With r2SCAN, we obtain for CuNi2Ti (Pmmn) a median phonon energy weighted by contribution to the resistivity at 77 K of 19 meV. With r2SCAN, we obtain for PtSrSi3 (I4mm) a median phonon energy weighted by contribution to the resistivity at 77 K of 15 meV.